hydroxylated bixbyite In2O3(111), with 3.4 bridging OH per nm², reaction O-H* + Hf(NEtMe)4 → O-Hf(NEtMe)3* + HNEtMe (first ligand exchange), 1.78 nm² cell / rev-vdW-DF2//r2SCAN+rVV10 (remark: not checked against measurements) / adsorption energy before reaction, E(adsorbed) − E(separated) -1.52 eV / energy change on going from the separated reactants to the separated products -0.68 eV / best-site reaction energy including product desorption, from separated reactants to separated products (best of the sites found) -1.93 eV / reaction energy ΔE, separated reactants → adsorbed products (before desorption) -1.71 eV / energy cost of desorbing the gaseous product from the surface 1.03 eV
the aqueous cleavage of the Si-N bond of Si(NH2)3-NHSi(OH)3 (a cluster model of silicon nitride) by H3PO4, 3 further explicit waters, etchant at 1 mol/L, associative path / r2SCAN-D4/SMD//B3LYP-D4 (remark: this method missed its lab check; the change with temperature is unreliable; probably overstates the barrier, as another protonated group would leave first; ωB97M-V's Si-N barriers are far below those from measured etch rates) / per-bond log10 TST rate (rate in s⁻¹) for 1 M etchant at T = 80 °C 6.0 / per-bond log10 TST rate (rate in s⁻¹) for 1 M etchant at T = 160 °C 7.2
amorphous InGaZnO4 with 6.9 OH per nm², surface Ga atom (bonded to 4 O; 1.6 Å below the adsorbate-free surface's top heavy atom) beside the adsorbed product of the step O-H* + O-GaMe2* → (O)2GaMe* + CH4 (earlier: GaMe3 binds at O-H and loses Me as CH4), coverage 0.86 per nm² / PBEsol ΔSCF on r2SCAN+rVV10 geometries (remark: its lab check passed, but had no case like this; one small patch, and a learned potential made the glass; the surface is metastable, as it has a lower form; its calibration, in a metal, may not carry over; the product may have lower forms) / binding energy Eb of the gallium 2p3/2 level with respect to the vacuum level of the surface without adsorbates (calibrated to one measured line) 1121.77 eV
the reaction SiHBr2* → SiBr2* + H* on Si-terminated ZrSi2(021) (axes c < a < b) / harmonic transition-state theory on rev-vdW-DF2 (remark: this method missed its lab check on barriers) / lg(k_fwd/s⁻¹) at 200 °C 10.4 / lg(k_fwd/s⁻¹) at 300 °C 10.9 / lg(k_fwd/s⁻¹) at 400 °C 11.3 / log10(k_rev/s⁻¹) at 300 °C, per site at unit coverages 6.9
Al(N(CH3)2)3 adsorbed on Al-terminated Al3Ti(110) / r2SCAN+rVV10//rev-vdW-DF2 (remark: the same calculation in rev-vdW-DF2 missed its lab check on binding energies) / ΔG of adsorption at 200 °C and a pressure of 10 Pa, harmonic adsorbate model -1.28 eV / ΔG of adsorption at 300 °C and a pressure of 10 Pa, harmonic adsorbate model -0.96 eV / ΔG of adsorption at 400 °C and a pressure of 10 Pa, harmonic adsorbate model -0.65 eV
Mo(CO)6* dissociation into Mo(CO)5* and CO* on Mo(111) / rev-vdW-DF2 (remark: this method puts whole depositions too far uphill) / ΔE_rxn (species adsorbed separately) -1.07 eV
gaseous Ta(NH2)4, name: tetraamidotantalum / B2GP-PLYP-D3(BJ)//ωB97X-D3(BJ) (remark: not checked against measurements; the ion is at best metastable) / adiabatic EA -0.18 eV / first VDE of the corresponding monoanion 0.58 eV
a-InGaZnO (In:Ga:Zn = 2:2:1), O atom (bonded to 1 In and 2 Ga; 3.57 Å from the defect) at interstitial H (charge +1; as a hydroxyl; nearest metals Zn at 2.4 Å, Zn at 2.6 Å, In at 2.7 Å, In at 2.7 Å and In at 2.8 Å) / LAK on r2SCAN geometries (remark: such values missed their lab check; a learned potential made the glass) / electric quadrupole coupling constant C_Q of the O-17 nucleus 4.95 MHz
cubic silicon (Fd-3m, No. 227), [100] tensile test under a steady hydrostatic tensile preload of 2 GPa, otherwise free to deform, stress and strain zeroed after preloading / GGA-PBEsol / Cauchy stress at 1% tensile strain 1.19 GPa / Cauchy stress at 2.5% tensile strain 3.06 GPa / Cauchy stress at 5% tensile strain 6.23 GPa / Cauchy stress at 7.5% tensile strain 9.44 GPa / Cauchy stress at 10% tensile strain 12.6 GPa / Cauchy stress at 12.5% tensile strain 15.7 GPa
gaseous SiCpCl2, name: dichloro(cyclopentadienyl)silicon / ωB97M-V//ωB97X-D3(BJ) / Si 3p AO contribution to the excess-electron MO (optimized anion) 34 % / Si 3s AO contribution to the excess-electron MO (optimized anion) 27 % / Cl 3p AO contribution to the excess-electron MO (optimized anion) 18 % / C 2p AO contribution to the excess-electron MO (optimized anion) 16 % / rms radius of the anion orbital holding the extra electron after geometry relaxation 2.0 Å
aqueous InCl2(H2O)-SbH2 + HCl reaction (In–Sb cleavage, InSb cluster model), alternative to the lowest reaction path found, bond from metal to entering group formed first, 3 extra explicit waters, c(etchant) = 1 mol/L, etchant fragments already together / r2SCAN-D4/SMD//B3LYP-D4 (remark: this method missed its lab check; the metal has fewer neighbors than in many solids, so may react far more easily than its film; the metal may hold too few waters; ωB97M-V's barriers on metals are below measured ones) / maximum Gibbs energy rise from the reactants or any minimum to a later transition state at 25 °C 81.3 kJ/mol
a-InGaZnO (In:Ga:Zn = 3:2:1), In atom (neighbours O at 2.08, 2.12, 2.13 and 2.22 Å; nearest metal Ga at 2.95 Å; 5.17 Å from the defect) at an O vacancy (charge +1; the missing O was bonded to 1 In, 1 Ga and 1 Zn; nearest metals Zn at 2.1 Å, In at 2.4 Å, Ga at 2.4 Å, Ga at 2.6 Å and Zn at 3.2 Å) / r²SCAN (remark: not checked against measurements; a learned potential made the glass; this method's Ga and In couplings were 30 to 70% too small in two measured radicals; the isotropic part lacks core polarization; this form is never the stable one in HSE06) / Fermi contact term for ¹¹⁵In 1184 MHz / principal value of A(¹¹⁵In) with the smallest magnitude 1126 MHz / principal ¹¹⁵In hyperfine coupling constant of intermediate magnitude 1129 MHz / largest-magnitude eigenvalue of the In-115 hyperfine matrix 1296 MHz
monolayer MoS2, recoil ejection of S from the surface, 6.535 eV S recoil perpendicular to and away from the surface, outermost site, 3 S–Mo surface bonds, cell area 1.40 nm², 0 K, one run / r2SCAN molecular dynamics / ΔE_pot at 8.77 fs 1.40 eV / ΔE_pot at 19.62 fs 3.55 eV / ΔE_pot at 35.22 fs 5.25 eV / ΔE_pot at 55.25 fs 5.68 eV / ΔE_pot at 84.97 fs 5.98 eV
amorphous In-Ga mixed oxide with a molar In-to-Ga ratio of 3:1, O atom (bonded to 2 In and 2 Ga at 1.91 to 2.42 Å), pristine, quenched model 3 / r2SCAN with semicore states (remark: such values missed their lab check; a learned potential made the glass) / electric quadrupole coupling constant C_Q of the O-17 nucleus -3.23 MHz
atomic H adsorbed on bare diamond(100), with symmetric dimers (2×1), coverage 0.99 per nm² / r2SCAN+rVV10 / adsorption-induced deformation energy of the surface 0.79 eV / adsorbate-slab interaction energy, excluding deformation energies -5.03 eV / nonlocal dispersion component of E_ads -0.03 eV / ZPE change on adsorption 0.32 eV / highest harmonic vibrational frequency of the adsorbate 2968 cm^-1
amorphous In-Ga-Zn oxide (In:Ga:Zn = 2:1:3), O atom (bonded to 2 In and 2 Zn at 2.04 to 2.15 Å), defect-free, quenched sample 2 / r2SCAN with semicore states (remark: such values missed their lab check; a learned potential made the glass) / electric quadrupole coupling constant C_Q of the O-17 nucleus -2.79 MHz
gas-phase reaction SiF3(NHiPr) → SiF3(NH2) + propene / ωB97M-V//PBE0-D3(BJ) (remark: not checked against measurements) / ΔrH(298 K) 67.2 kJ/mol / Gibbs free energy change of the reaction at 298 K and 1 bar 15 kJ/mol / Gibbs free energy change of the reaction at 500 K and 1 bar -23 kJ/mol / Gibbs free energy change of the reaction at 700 K and 1 bar -60 kJ/mol
C14 YOs2 (P63/mmc), r2SCAN structure / LAK + Boltzmann transport with a constant mean free path (remark: the same calculation in r2SCAN missed its lab check) / apparent carrier concentration from the magnitude of the mean Hall coefficient at 295 K 4.78 ×10²² cm⁻³ / Hall mobility at 295 K divided by the mean free path in nm 1.23 cm² V⁻¹ s⁻¹
model native oxide of Cu: Cu2O(100), bridging OH coverage 5.6 per nm², reaction O-H* + MoO2Br2 → O-MoO2Br* + HBr, surface cell area 1.43 nm² / optB88-vdW//r2SCAN+rVV10 (remark: r2SCAN+rVV10 missed its lab check on barriers; an electron probably moves on adsorption; its electronic state is in doubt; the path was followed in a higher electronic state) / activation energy from the adsorbed state 0.65 eV
a-SiOCN containing 11 at.% H (Si40O40N18C10H14 cell), reaction Si-C + NH3 → Si-NH2 + H-C of one molecule with one Si-C bond, single typical site: bond length 1.84 Å, Si under attack with 1 O and 3 C neighbors, departing C with 2 H and 2 Si neighbors and angles to the bond of 105°, 109° and 114° / r2SCAN+rVV10 (remark: barely checked against measurements; the glass is a bond-switching model; other bonds change too; probably about 0.2 eV too low, to judge by coupled cluster on molecules; includes the molecule's move from another atom, where it may react more easily) / barrier height from the molecule's lowest-energy configuration adjacent to the bond 3.15 eV
surface reaction CH3OH(ads) + Cl(ads) → CH3O(ads) + HCl(ads) on Co(0001) / RPBE//rev-vdW-DF2 (remark: not checked against measurements) / ΔE_rxn (species adsorbed separately) 1.04 eV
amorphous Ga-Zn mixed oxide with a molar Ga-to-Zn ratio of 1:2, O atom (neighbours Ga at 1.80 Å (which has 4 O), Zn at 2.02 Å (4 O), Zn at 2.02 Å (5 O)), pristine, quenched model 2 / r²SCAN (remark: not checked against measurements; a learned potential made the glass) / O 1s binding energy shift in the initial-state approximation, relative to the O mean in the pristine film -0.04 eV
amorphous-phase SiO2, one NH3 molecule, deepest energy well in a single cell, centered 2.29 Å from the closest atom of the undisturbed matrix, with a closest contact of 1.88 Å between H and O / rev-vdW-DF2 on r2SCAN+rVV10 geometries (remark: not checked against measurements; a learned potential made the glass) / incorporation energy relative to the isolated gas species (negative if bound) -0.53 eV
surface decomposition of CH3O* to HCHO* + H* on the Al termination of θ-CuAl2(001) / r2SCAN+rVV10//rev-vdW-DF2 (remark: the same calculation in rev-vdW-DF2 missed its lab check) / Ea from the adsorbed reactant 1.59 eV